Compound & Case & Method & Remark & Result \\
\hline
H_i in low-density a-InGaZnO$_{4}$ (ρ = 4.75 g/cm³) & 168-atom sample no. 6, Fermi level at the conduction band minimum, against ½H2 & HISS & a learned potential made the glass; not checked against measurements & formation energy at the most stable site (charge +1) -0.76 eV; formation energy at the most stable site (charge -1, counting only the hydride at -1) -0.19 eV \\
B(NH$_{3}$) + H channel of gas-phase BH(NH$_{3}$) dissociation & - & ωB97M-V//ωB97X-D3(BJ) & not checked against measurements; a ground state's spin is unsure & bond dissociation energy at 0 K 3.67 eV \\
Si-I & substitutional Al atom next to a substitutional Ga atom, charge -1, spin 1/2, about C3v symmetry & DD-PBE0 on HSE06 geometries & - & net spin on all the Al atoms 0.23 electrons; net spin on all the Ga atoms 0.25 electrons; net spin on all the Si atoms 0.52 electrons \\
oxygen vacancy in amorphous In–Ga–Zn–O (In:Ga:Zn = 5:1:3) & 168-atom sample no. 3 & HISS & a learned potential made the glass; not checked against measurements & transition level below conduction band (+2/0, between each charge's most stable site) -0.30 eV \\
isolated system of one neutral tungsten atom and one neutral lead atom & lowest electronic state found, the interaction energy over the bare nuclei's repulsion & scalar-relativistic r²SCAN & not checked against measurements; lacks spin-orbit coupling, which matters here & screening function (2 Å apart) 7.69e-05; screening function (2.2 Å apart) 3.41e-06; screening function (2.4 Å apart) -3.82e-05; screening function (2.6 Å apart) -5.65e-05 \\
gaseous MnBr3 & - & PBE0-D3(BJ) & - & Mn-Br distance (centre to ligand) 2.289 Å; intrinsic atomic orbital charge on the central Mn 1.25 e; Bader charge on the central Mn 1.37 e \\
amorphous HfO2 between Ru(0001) electrodes & Hf atom (bonded to 5 O at 2.09 to 2.15 Å and 2 Ru at 2.86 to 3.27 Å; 2.0 Å from the defect's centre; 2.6 Å into the amorphous HfO2 from the electrode's outer plane) at an O vacancy (2.2 Å into the amorphous HfO2 from the electrode's outer plane) in a stack & r²SCAN ΔSCF & atoms' shifts narrowly missed their lab check; one small model of the interface; the stack has a lower, rebuilt form; includes a wider rearrangement of the stack; a final state screened by an electron from the metal, up to 1 eV under the poorly screened one; the shift's zero is unsure by a few tenths of an eV; the frozen core made Hf's shifts 21% too large in test molecules & core-level Hf 4f binding-energy shift (relative to the mean line 3 to 5.5 Å from the metal in the amorphous HfO2 without the defect) -0.42 eV \\
amorphous SiO2 of low density & reaction Si-O + HF → Si-F + H-O of one molecule with one Si-O bond, at one 1.63 Å bond picked for a low product, with the attacked Si bonded to 4 O, and the leaving O to 2 Si at an angle of 160° to the bond & r²SCAN on r²SCAN+rVV10 geometries & barely checked against measurements; the glass is a bond-switching model; probably about 0.2 eV too low, to judge by coupled cluster on molecules & transition-state energy (relative to the free gas and the empty glass) 0.66 eV; activation barrier (from the molecule's lowest state beside the bond) 1.00 eV \\